Relaxed structures from a DFT study of Si substituting for Ni at the coincidence interface of NiAl(110) with Si-terminated 3C-SiC(111)

They can include metastable forms and reference structures, such as a clean host or a free molecule. Learned potentials proposed many of the starting structures, and made any amorphous part.

A slab (Al60C56Ni59Si57, net moment 2.9 μB), relaxed in r2SCAN with the first 48 atoms held:
232
Lattice="0 8.0993 0 -14.3177 0 0 0 0 33.24" pbc="T T F"
Si -14.271 0.016 14.029
Si -2.995 0.574 14.04
Si -0.983 2.911 14
Si -4.018 3.498 13.998
Si -13.252 5.197 14.044
Si -1.98 5.768 14.022
Si -5.034 6.35 14.031
Si -8.126 6.944 14.022
Si -6.059 1.154 14.105
Si -9.154 1.729 14.142
Si -12.248 2.318 14.051
Si -7.07 4.089 14.058
Si -10.185 4.643 14.057
Si -11.228 7.547 14.056
C -2.678 2.324 14.635
C -5.705 2.917 14.592
C -0.622 4.632 14.622
C -3.672 5.217 14.618
C -12.92 6.954 14.571
C -1.64 7.537 14.625
C -4.682 0.003 14.721
C -10.888 1.192 14.744
C -13.958 1.771 14.692
C -8.787 3.513 14.713
C -11.867 4.051 14.686
C -6.752 5.821 14.674
C -9.829 6.373 14.699
C -7.776 0.564 14.789
Al -10.721 2.905 16.445
Ni -0.546 0.825 16.458
Ni -3.714 1.017 16.47
Al -13.605 2.851 16.503
Al -2.242 3.004 16.506
Al -5.167 3.062 16.527
Ni -9.293 4.966 16.465
Al -13.447 6.874 16.506
Al -2.092 6.977 16.52
Al -7.948 3.015 16.563
Ni -12.108 4.766 16.646
Ni -0.666 4.854 16.634
Ni -3.642 5.084 16.633
Ni -6.503 5.178 16.638
Al -10.624 6.894 16.598
Al -7.863 7.052 16.592
Al -5.022 7.127 16.579
Ni -11.882 0.852 16.651
Ni -6.678 0.978 16.685
Ni -9.283 0.918 16.761
Si -8.83 3.449 5.023
Si -3.039 0.543 6.475
Si -6.109 1.124 6.49
Si -12.249 2.279 6.492
Si -0.997 2.861 6.483
Si -4.068 3.441 6.481
Si -13.259 5.179 6.487
Si -2.013 5.749 6.48
Si -5.082 6.331 6.476
Si -8.154 6.916 6.491
Si -11.22 7.488 6.492
Si -14.289 8.066 6.482
Si -9.175 1.712 6.585
Si -7.142 4.015 6.585
Si -10.188 4.591 6.589
C -7.809 0.56 7.105
C -10.871 1.136 7.102
C -13.944 1.711 7.092
C -2.702 2.29 7.082
C -5.775 2.867 7.099
C -11.886 4.02 7.1
C -0.638 4.604 7.084
C -3.719 5.183 7.084
C -6.793 5.763 7.091
C -9.844 6.34 7.104
C -12.912 6.922 7.097
C -1.671 7.493 7.085
C -4.746 8.075 7.086
C -8.831 3.445 7.254
Si -7.802 0.564 9.029
Si -10.873 1.141 9.027
Si -13.943 1.717 8.997
Si -2.693 2.298 8.989
Si -5.76 2.875 9.024
Si -11.892 4.031 9.026
Si -0.64 4.614 8.99
Si -3.71 5.193 8.991
Si -6.779 5.771 9.017
Si -9.846 6.35 9.029
Si -12.915 6.926 9.005
Si -1.666 7.502 8.989
Si -4.734 8.083 8.995
Si -8.824 3.453 9.123
C -12.569 0.57 9.62
C -1.327 1.147 9.6
C -4.396 1.723 9.613
C -13.591 3.458 9.608
C -2.342 4.042 9.591
C -5.414 4.623 9.613
C -8.477 5.208 9.65
C -11.542 5.778 9.627
C -0.293 6.356 9.607
C -3.368 6.935 9.604
C -6.436 7.513 9.617
C -9.502 8.096 9.636
C -7.455 2.297 9.667
C -10.529 2.877 9.665
Si -9.501 0.005 11.548
Si -12.575 0.575 11.527
Si -1.327 1.155 11.502
Si -4.389 1.73 11.525
Si -13.594 3.471 11.513
Si -2.338 4.054 11.492
Si -5.403 4.627 11.52
Si -11.546 5.78 11.537
Si -0.291 6.362 11.516
Si -3.357 6.942 11.511
Si -6.422 7.522 11.529
Si -7.446 2.303 11.58
Si -10.526 2.884 11.574
Si -8.471 5.205 11.55
C -14.276 0.018 12.12
C -3.023 0.584 12.128
C -0.978 2.897 12.102
C -4.032 3.478 12.096
C -7.104 4.06 12.148
C -13.239 5.203 12.123
C -1.99 5.793 12.106
C -5.059 6.376 12.125
C -8.128 6.956 12.142
C -6.085 1.147 12.173
C -9.154 1.735 12.207
C -12.234 2.315 12.153
C -10.17 4.632 12.156
C -11.194 7.531 12.15
Al -2.141 0.928 18.43
Ni -0.646 6.975 18.447
Al -13.551 0.882 18.499
Al -5.045 0.972 18.535
Ni -12.131 2.875 18.548
Ni -9.331 2.939 18.546
Ni -0.724 2.917 18.51
Ni -6.509 3.006 18.515
Ni -3.641 2.978 18.469
Al -2.143 4.976 18.544
Ni -12.1 6.946 18.517
Ni -3.562 7.025 18.523
Al -13.564 4.925 18.566
Al -10.699 4.939 18.574
Al -7.906 4.997 18.582
Al -5.04 5.019 18.579
Ni -9.277 7.009 18.623
Ni -6.461 7.057 18.617
Al -10.702 0.898 18.682
Al -7.897 0.951 18.701
Ni -3.564 0.915 20.494
Ni -0.712 0.934 20.481
Al -2.154 2.941 20.535
Al -2.121 7.007 20.532
Ni -12.176 0.934 20.606
Ni -6.428 0.906 20.625
Al -13.602 2.94 20.562
Al -10.736 2.949 20.613
Al -7.873 2.959 20.611
Al -5.014 2.951 20.561
Ni -12.162 4.968 20.578
Ni -9.307 4.972 20.599
Ni -6.445 4.986 20.587
Ni -3.568 4.975 20.571
Ni -0.708 4.972 20.563
Al -13.584 6.998 20.558
Al -10.733 6.99 20.64
Al -4.996 7.006 20.596
Ni -9.305 0.924 20.709
Al -7.879 6.997 20.666
Al -2.138 0.926 22.545
Al -13.624 0.923 22.578
Al -4.975 0.923 22.587
Ni -9.304 2.94 22.641
Ni -6.414 2.941 22.615
Ni -12.191 2.951 22.626
Ni -3.56 2.956 22.595
Ni -0.719 2.955 22.606
Al -13.601 4.98 22.588
Al -10.74 4.978 22.625
Al -7.869 4.973 22.628
Al -4.999 4.973 22.594
Al -2.137 4.973 22.581
Ni -3.552 6.991 22.603
Ni -0.722 6.994 22.584
Al -10.758 0.926 22.654
Al -7.849 0.925 22.66
Ni -12.17 7.01 22.653
Ni -9.306 7.014 22.73
Ni -6.435 6.997 22.677
Ni -12.205 0.911 24.622
Ni -6.398 0.907 24.625
Ni -3.55 0.928 24.593
Ni -0.727 0.929 24.592
Al -13.612 2.95 24.627
Al -10.757 2.952 24.648
Al -7.844 2.952 24.644
Al -4.991 2.952 24.619
Al -2.143 2.95 24.616
Ni -12.19 4.986 24.611
Ni -9.304 4.952 24.629
Ni -6.415 4.999 24.613
Ni -3.558 4.976 24.608
Ni -0.719 4.966 24.609
Al -13.634 6.997 24.611
Al -4.961 7 24.623
Al -2.135 6.999 24.61
Ni -9.304 0.948 24.651
Al -10.712 6.998 24.762
Al -7.901 6.999 24.771
Ni -12.229 2.946 26.55
Ni -0.729 2.95 26.542
Ni -6.37 2.951 26.543
Ni -3.558 2.953 26.537
Ni -12.29 7 26.539
Ni -6.314 7.004 26.545
Ni -3.531 6.999 26.547
Ni -0.743 6.997 26.543
Ni -9.301 2.946 26.567
Al -10.793 0.942 26.69
Al -7.809 0.948 26.69
Al -2.14 0.929 26.74
Al -10.787 4.954 26.687
Al -7.816 4.952 26.689
Al -2.14 4.97 26.74
Al -13.639 0.926 26.756
Al -4.96 0.928 26.754
Al -13.627 4.971 26.754
Al -4.972 4.974 26.751

A slab (Al60C56Ni59Si57, net moment 10.8 μB), relaxed in r2SCAN with the first 48 atoms held:
232
Lattice="0 8.0993 0 -14.3177 0 0 0 0 33.24" pbc="T T F"
Si -14.271 0.016 14.029
Si -2.995 0.574 14.04
Si -0.983 2.911 14
Si -4.018 3.498 13.998
Si -13.252 5.197 14.044
Si -1.98 5.768 14.022
Si -5.034 6.35 14.031
Si -8.126 6.944 14.022
Si -6.059 1.154 14.105
Si -9.154 1.729 14.142
Si -12.248 2.318 14.051
Si -7.07 4.089 14.058
Si -10.185 4.643 14.057
Si -11.228 7.547 14.056
C -2.678 2.324 14.635
C -5.705 2.917 14.592
C -0.622 4.632 14.622
C -3.672 5.217 14.618
C -12.92 6.954 14.571
C -1.64 7.537 14.625
C -4.682 0.003 14.721
C -10.888 1.192 14.744
C -13.958 1.771 14.692
C -8.787 3.513 14.713
C -11.867 4.051 14.686
C -6.752 5.821 14.674
C -9.829 6.373 14.699
C -7.776 0.564 14.789
Al -10.721 2.905 16.445
Ni -0.546 0.825 16.458
Ni -3.714 1.017 16.47
Al -13.605 2.851 16.503
Al -2.242 3.004 16.506
Al -5.167 3.062 16.527
Ni -9.293 4.966 16.465
Al -13.447 6.874 16.506
Al -2.092 6.977 16.52
Al -7.948 3.015 16.563
Ni -12.108 4.766 16.646
Ni -0.666 4.854 16.634
Ni -3.642 5.084 16.633
Ni -6.503 5.178 16.638
Al -10.624 6.894 16.598
Al -7.863 7.052 16.592
Al -5.022 7.127 16.579
Ni -11.882 0.852 16.651
Ni -6.678 0.978 16.685
Ni -9.283 0.918 16.761
Si -8.832 3.45 5.022
Si -3.038 0.544 6.476
Si -6.102 1.12 6.486
Si -12.253 2.279 6.49
Si -0.995 2.859 6.48
Si -4.059 3.442 6.478
Si -13.265 5.179 6.484
Si -2.013 5.753 6.475
Si -5.078 6.333 6.476
Si -8.154 6.919 6.487
Si -11.226 7.488 6.488
Si -14.289 8.066 6.482
Si -9.175 1.713 6.583
Si -7.141 4.016 6.583
Si -10.19 4.592 6.588
C -7.807 0.562 7.101
C -10.872 1.136 7.098
C -13.943 1.709 7.096
C -2.7 2.289 7.087
C -5.772 2.868 7.092
C -11.889 4.021 7.097
C -0.642 4.603 7.087
C -3.718 5.183 7.088
C -6.792 5.765 7.088
C -9.846 6.341 7.101
C -12.915 6.919 7.1
C -1.67 7.495 7.088
C -4.743 8.073 7.093
C -8.831 3.446 7.252
Si -7.801 0.564 9.027
Si -10.874 1.141 9.025
Si -13.943 1.716 9
Si -2.693 2.297 8.992
Si -5.76 2.875 9.02
Si -11.892 4.031 9.024
Si -0.641 4.613 8.992
Si -3.71 5.192 8.993
Si -6.779 5.771 9.015
Si -9.847 6.35 9.027
Si -12.916 6.924 9.007
Si -1.666 7.502 8.992
Si -4.733 8.081 8.999
Si -8.825 3.453 9.121
C -12.569 0.569 9.62
C -1.327 1.147 9.602
C -4.396 1.723 9.613
C -13.591 3.458 9.609
C -2.342 4.042 9.594
C -5.414 4.622 9.612
C -8.477 5.209 9.648
C -11.542 5.777 9.627
C -0.294 6.355 9.609
C -3.368 6.934 9.606
C -6.436 7.513 9.618
C -9.501 8.096 9.634
C -7.454 2.297 9.665
C -10.53 2.877 9.663
Si -9.501 0.005 11.547
Si -12.575 0.574 11.527
Si -1.327 1.155 11.504
Si -4.389 1.73 11.525
Si -13.594 3.471 11.514
Si -2.338 4.054 11.494
Si -5.404 4.627 11.519
Si -8.471 5.205 11.549
Si -11.546 5.78 11.537
Si -0.291 6.362 11.517
Si -3.357 6.941 11.512
Si -6.423 7.522 11.529
Si -7.446 2.304 11.579
Si -10.526 2.884 11.573
C -14.276 0.018 12.121
C -3.024 0.584 12.128
C -0.978 2.897 12.103
C -4.032 3.479 12.096
C -7.104 4.06 12.147
C -13.239 5.203 12.123
C -1.99 5.793 12.107
C -5.059 6.376 12.125
C -8.129 6.956 12.142
C -11.193 7.53 12.15
C -6.086 1.147 12.173
C -9.154 1.735 12.206
C -12.234 2.315 12.153
C -10.17 4.632 12.155
Al -2.141 0.928 18.43
Ni -0.646 6.975 18.447
Al -13.551 0.882 18.499
Al -5.045 0.972 18.535
Ni -12.131 2.875 18.548
Ni -9.331 2.939 18.546
Ni -0.724 2.917 18.51
Ni -6.509 3.006 18.515
Ni -3.641 2.978 18.469
Al -2.143 4.976 18.544
Ni -12.1 6.946 18.517
Ni -3.562 7.025 18.524
Al -13.564 4.926 18.566
Al -10.699 4.939 18.574
Al -7.906 4.997 18.582
Al -5.04 5.019 18.579
Ni -9.277 7.009 18.624
Ni -6.461 7.057 18.617
Al -10.702 0.898 18.682
Al -7.897 0.951 18.701
Ni -3.564 0.916 20.494
Ni -0.712 0.934 20.481
Al -2.154 2.941 20.535
Al -2.121 7.007 20.532
Ni -12.176 0.934 20.606
Ni -6.428 0.906 20.625
Al -13.602 2.94 20.562
Al -10.736 2.949 20.613
Al -7.873 2.959 20.611
Al -5.014 2.951 20.561
Ni -12.162 4.968 20.578
Ni -9.307 4.972 20.599
Ni -6.445 4.986 20.587
Ni -3.568 4.975 20.571
Ni -0.708 4.972 20.563
Al -13.584 6.998 20.558
Al -10.733 6.99 20.64
Al -4.995 7.006 20.596
Ni -9.305 0.924 20.709
Al -7.879 6.997 20.666
Al -2.138 0.926 22.545
Al -13.624 0.923 22.578
Al -4.974 0.923 22.587
Ni -9.304 2.94 22.641
Ni -6.414 2.941 22.615
Ni -12.191 2.951 22.626
Ni -3.56 2.956 22.596
Ni -0.719 2.955 22.606
Al -13.601 4.98 22.588
Al -10.74 4.978 22.625
Al -7.869 4.973 22.628
Al -4.999 4.973 22.594
Al -2.137 4.973 22.581
Ni -3.552 6.991 22.603
Ni -0.722 6.994 22.584
Al -10.758 0.926 22.654
Al -7.849 0.925 22.66
Ni -12.17 7.01 22.653
Ni -9.306 7.014 22.73
Ni -6.435 6.997 22.677
Ni -12.205 0.911 24.622
Ni -6.398 0.907 24.625
Ni -3.55 0.928 24.593
Ni -0.727 0.93 24.593
Al -13.611 2.95 24.628
Al -10.757 2.953 24.648
Al -7.844 2.952 24.644
Al -4.991 2.952 24.619
Al -2.143 2.95 24.616
Ni -12.189 4.987 24.611
Ni -9.304 4.952 24.629
Ni -6.415 5 24.613
Ni -3.558 4.976 24.608
Ni -0.719 4.967 24.609
Al -13.634 6.997 24.611
Al -4.961 7 24.623
Al -2.135 6.999 24.61
Ni -9.304 0.948 24.651
Al -10.712 6.998 24.762
Al -7.901 6.999 24.771
Ni -6.37 2.951 26.543
Ni -3.558 2.953 26.537
Ni -0.729 2.95 26.542
Ni -12.29 7 26.54
Ni -6.314 7.004 26.545
Ni -3.53 6.999 26.547
Ni -0.743 6.997 26.543
Ni -12.229 2.946 26.55
Ni -9.301 2.946 26.567
Al -10.792 0.942 26.69
Al -7.809 0.948 26.69
Al -2.14 0.93 26.74
Al -10.787 4.955 26.687
Al -7.816 4.953 26.689
Al -2.14 4.97 26.74
Al -13.639 0.926 26.756
Al -4.96 0.929 26.754
Al -13.627 4.971 26.754
Al -4.972 4.974 26.751
